First-principles data

r2SCAN predicts that V(Pd)^{×} in rutile-type palladium difluoride (Pd-rich) has a defect formation enthalpy ΔHf of 2.16 eV.